With PBEsol, we obtain for SnCdSeS (R3m) (superlattice period 1 + 1) a crystallographic density D_x of 6.153 g/cm³, a mean NN distance of 2.797 angstrom, a cell parameter a of 4.051 angstrom, a c-axis lattice parameter of 19.49 angstrom, an avg. distance from S to its 6 NNs of 2.808 angstrom and an avg. distance from Se to its 6 NNs of 2.891 angstrom.
With PBEsol, we obtain for RuPtNi2Si2Ge2 (P1) (superlattice period 2 + 2) a crystallographic density D_x of 9.282 g/cm³, a mean NN distance of 2.352 angstrom, a cell parameter a of 5.336 angstrom, a cell parameter along the b axis of 5.991 angstrom, a c-axis lattice parameter of 6.882 angstrom and an avg. distance from Ge to its 6 NNs of 2.501 angstrom.
With PBEsol, we obtain for the barium lead titanium oxide BaPbTi2O6 (Pmc21) (superlattice period 2 + 2) a crystallographic density D_x of 7.090 g/cm³, a mean NN distance of 2.033 angstrom, a cell parameter a of 3.933 angstrom, a cell parameter along the b axis of 11.25 angstrom, a c-axis lattice parameter of 5.677 angstrom and an avg. distance from Ba to its 12 NNs of 2.819 angstrom.
With PBE, we obtain for the molybdenum tungsten nitride MoWN2 (P-6m2) (superlattice period 4 + 4) a crystallographic density D_x of 12.61 g/cm³, a mean NN distance of 2.176 angstrom, a cell parameter a of 2.856 angstrom, a c-axis lattice parameter of 22.96 angstrom, an avg. distance from Mo to its 6 NNs of 2.183 angstrom and an avg. distance from W to its 6 NNs of 2.188 angstrom.
Calculations on Cd2ZnSeSTe (Pmm2) (superlattice period 1 + 1) with PBE yield a crystallographic density D_x of 5.160 g/cm³, a mean NN distance of 2.583 angstrom, a cell parameter a of 4.284 angstrom, a cell parameter along the b axis of 4.333 angstrom, a c-axis lattice parameter of 18.33 angstrom and an avg. distance from S to its 4 NNs of 2.559 angstrom.
With PBE, we obtain for intermetallic TaTiCo4Al2 (P4/mmm) (superlattice period 2 + 2) a crystallographic density D_x of 8.503 g/cm³, a mean NN distance of 2.513 angstrom, a cell parameter a of 2.889 angstrom, a c-axis lattice parameter of 24.27 angstrom, an avg. distance from Ti to its 8 NNs of 2.497 angstrom and an avg. distance from Ta to its 8 NNs of 2.671 angstrom.
With PBEsol, we obtain for the tantalum niobium antimonide TaNbSb4 (P2/c) (superlattice period 2 + 2) a crystallographic density D_x of 9.504 g/cm³, a mean NN distance of 2.838 angstrom, a cell parameter a of 8.297 angstrom, a cell parameter along the b axis of 7.256 angstrom, a c-axis lattice parameter of 10.23 angstrom and a lattice angle β of the conventional cell of 120.3 °.
With PBE, we obtain for PdIr (P-6m2) (1 + 1 superlattice) a crystallographic density D_x of 16.68 g/cm³, a mean NN distance of 2.745 angstrom, a cell parameter a of 2.745 angstrom, a c-axis lattice parameter of 4.558 angstrom, an avg. distance from Ir to its 12 NNs of 2.760 angstrom and an avg. distance from Pd to its 12 NNs of 2.760 angstrom.
With PBE+D3(BJ), we obtain for Ge2S3Se (P3m1) a crystallographic density D_x of 4.425 g/cm³, a mean NN distance of 2.446 angstrom, a cell parameter a of 3.456 angstrom, a c-axis lattice parameter of 11.62 angstrom and an avg. distance from Ge to its 6 NNs of 2.455 angstrom.
With PBE, we obtain for the scandium tantalum niobium oxide Sc2TaNbO8 (Cmmm) (superlattice period 1 + 1) a crystallographic density D_x of 5.595 g/cm³, a mean NN distance of 2.009 angstrom, a cell parameter a of 6.714 angstrom, a cell parameter along the b axis of 6.930 angstrom, a c-axis lattice parameter of 6.274 angstrom and an avg. distance from Nb to its 6 NNs of 2.010 angstrom.
Calculations on Pb2Sn2SeSTe2 (Pm) (2 + 2 superlattice) with PBE yield a crystallographic density D_x of 6.819 g/cm³, a cell parameter a of 8.871 angstrom, a cell parameter along the b axis of 4.413 angstrom and a c-axis lattice parameter of 12.67 angstrom.
Calculations on MgZnSnSiO6 (R3) (superlattice period 2 + 2) with PBEsol yield a crystallographic density D_x of 5.601 g/cm³, a mean NN distance of 1.874 angstrom, a cell parameter a of 5.066 angstrom, a c-axis lattice parameter of 26.61 angstrom, an avg. distance from Zn to its 3 NNs of 1.989 angstrom and an avg. distance from Mg to its 3 NNs of 2.013 angstrom.